Computed values

At the r2SCAN-D4//ωB97X-D3(BJ) level, gas-phase negative ion formation via e⁻ + TiFCl2 → TiCl2 + F⁻ (remark: not checked against measurements) shows a thermochemical threshold Eth(0 K) of 2.97 eV. At the rev-vdW-DF2 level, Ta in place of one Ti atom 4.5 Å below the Ti(0001) surface (remark: magnetic, but relaxed without spin) shows a height of the tantalum atom over the uppermost atoms of the pristine surface of -4.49 Å, a Ta off-centering distance of 0.03 Å, a nearest-neighbor Ta–Ti distance of 2.88 Å, a Bader charge of the tantalum atom of -1.79 e and a greatest distance moved by a host atom of 0.06 Å. According to HSE06-D3(BJ)//r2SCAN+rVV10, Mo(CO)6 adsorbed on a full inhibitor layer of butyltrihydroxysilane (bound by Si(nBu)(OH)3 + OH* → SiC4H11O3* + H2O; 3.6 per nm²), less one molecule per cell, on amorphous Al2O3 surface bearing 7.2 OH groups per nm² (supercell area of 1.11 nm²) (remark: not checked against measurements; one patch of a glass that a learned potential made; the reference layer relaxed to a lower form; the slab has a lower form) has an adsorption energy of the intact molecule, negative when bound of -0.77 eV. At the PBE0-D3(BJ) on r2SCAN+rVV10 geometries level, one NO molecule in a-C:H network whose H atomic fraction is 36% (represented by C96H54) (most stable site in a single supercell, center 2.57 Å from the nearest unperturbed host atom, shortest guest–host distance d(O–H) = 2.45 Å) (remark: not checked against measurements; the glass is a bond-switching model; the search can miss sites where the gas takes an electron or reacts) shows a solution energy (relative to the free gas, negative if bound) of -0.28 eV. At the r2SCAN level, a recoiling N atom in AlN (space group P63mc) (wurtzite structure, bonded to 4 Al, 192-atom cell at 0 K, kicked along [0.45 -1 0.55 0.56], 32° from pointing at a bonded neighbour, on a line that passes 1.0 Å from the Al atom 1.6 Å ahead, one trajectory after a recoil of 22.6 eV) (remark: not checked against measurements) shows a stored energy E_stored of the displacement damage after structural relaxation of 9.50 eV. At the scalar-relativistic r2SCAN level, a single gas-phase pair of neutral Ar and Bi atoms (unrestricted formalism, lowest electronic state obtained) shows a net number of unpaired electrons at 0.3 Å of 1, a net number of unpaired electrons at 0.35 Å of 1, a net number of unpaired electrons at 0.4 Å of 1, a net number of unpaired electrons at 0.45 Å of 1, a net number of unpaired electrons at 0.5 Å of 3 and a net number of unpaired electrons at 0.6 Å of 3. According to r2SCAN-D4/SMD//B3LYP-D4, the reaction of F⁻(aq) with the low-k SiOCH model cluster Si(OSiH3)(CH3)2-OSiH3 that breaks the Si–O bond (3 extra explicit H2O, [etchant] = 1 M, direct route, no adduct) (remark: this method missed its lab check) has a Gibbs free energy of the reactant complex relative to the separated reactants at 25 °C of 36.4 kJ mol⁻¹, a free-energy barrier from the separated reactants for Si–F bond formation and Si–O bond cleavage at 25 °C of 116.0 kJ mol⁻¹ and a ΔG of the product complex vs. separated reactants (25 °C) of 51.1 kJ mol⁻¹. At the r2SCAN-D4//ωB97X-D3(BJ) level, the gas-phase dissociative electron attachment e⁻ + WCl5(PMe3) → WCl5⁻ + PMe3 (remark: not checked against measurements) shows a thermochemical threshold Eth(0 K) of -1.60 eV.